formula & space group & system & method & result \\
\hline
SrIn2SnO6 & R-3, no. 148 & (0001) in-plane biaxial strain of +0.5% & r2SCAN & energy relative to the unstrained cell 0.611 meV/atom; mean in-plane stress, positive in tension 1.491 GPa \\
RbYIn2Br6 & R3, no. 146 & (10-10) in-plane biaxial strain of +0.8% & SevenNet-l3i5 (machine-learned potential) & energy relative to the unstrained cell 0.044 meV/atom; mean in-plane stress, positive in tension 0.019 GPa \\
TlAlPo2 & I4/mcm, no. 140 & (001) in-plane biaxial strain of +4.5% & LDA & energy relative to the unstrained cell 19.32 meV/atom; mean in-plane stress, positive in tension 2.057 GPa \\
Ti2HfVN4 & R3m, no. 160 & ε_biax = +3% in the (0001) plane, all other strains zero & MACE-MPA-0 (machine-learned potential) & energy relative to the unstrained cell 29.09 meV/atom; mean in-plane stress, positive in tension 14.82 GPa \\
monoclinic InTaO4 & - & (001) in-plane biaxial strain of +1% & PET-OMat-S (machine-learned potential) & energy relative to the unstrained cell 2.030 meV/atom; mean in-plane stress, positive in tension 2.566 GPa \\
C54 RuAl2 & - & uniaxial [010] strain of +2.4% & PBEsol & energy relative to the unstrained cell 7.052 meV/atom; uniaxial stress, positive in tension 6.666 GPa \\
In4GaAs3Sb2 & Imm2, no. 44 & ε_biax = +2.25% in the (010) plane, all other strains zero & PET-OMat-S (machine-learned potential) & energy relative to the unstrained cell 8.378 meV/atom; mean in-plane stress, positive in tension 2.255 GPa \\
Y2Pt3Pd3 & Pmmm, no. 47 & (001) in-plane biaxial strain of +2% & SevenNet-0 (machine-learned potential) & energy relative to the unstrained cell 5.836 meV/atom; mean in-plane stress, positive in tension 2.515 GPa \\
chalcopyrite ZnSnAs2 & I-42d, no. 122 & (001) in-plane biaxial strain of -1.5% & r2SCAN & energy relative to the unstrained cell 3.693 meV/atom; mean in-plane stress, positive in tension -1.537 GPa \\
CoPdNi & Imm2, no. 44 & (001) in-plane biaxial strain of -1.6% & MACE-MPA-0 (machine-learned potential) & energy relative to the unstrained cell 6.103 meV/atom; mean in-plane stress, positive in tension -4.816 GPa \\
NbTe4 & P4/mcc, no. 124 & (100) in-plane biaxial strain of -0.75% & r2SCAN & energy relative to the unstrained cell 1.075 meV/atom; mean in-plane stress, positive in tension -0.721 GPa \\
Pb2ZrTiO6 & Pmm2 & +0.75% biaxial strain in the (001) plane & PBEsol & energy relative to the unstrained cell 0.833 meV/atom; mean in-plane stress, positive in tension 1.451 GPa \\
TlSnSbBr6 & P312, no. 149 & (0001) in-plane biaxial strain of -3.6% & PET-OMAD-S (machine-learned potential) & energy relative to the unstrained cell 6.158 meV/atom; mean in-plane stress, positive in tension -0.705 GPa \\
ordered In0.75Ga0.25S & Cm, no. 8 & (100) in-plane biaxial strain of +2% & PET-OMat-S+D3(BJ) (machine-learned potential) & energy relative to the unstrained cell 5.938 meV/atom; mean in-plane stress, positive in tension 1.835 GPa \\
beta-PbO2 & P42/mnm & +1% biaxial strain in the (001) plane & r2SCAN & energy relative to the unstrained cell 1.132 meV/atom; mean in-plane stress, positive in tension 1.532 GPa \\
Sr4Zr3O10 & I4/mmm, no. 139 & uniaxial [110] strain of +2% & r2SCAN & energy relative to the unstrained cell 3.457 meV/atom; uniaxial stress, positive in tension 3.890 GPa \\